In4Al4Se3S5 (Pm) | LDA (remark: doubtful: it includes the strain energy of another functional's geometry) | ΔE_mix vs. Pnma InAlS2 and Pnma InAlSe2: 12.58 meV per atom
InAlSeS (Pnma) | LDA (remark: doubtful: it includes the strain energy of another functional's geometry) | ΔE_mix vs. Pnma InAlS2 and Pnma InAlSe2: -17.96 meV per atom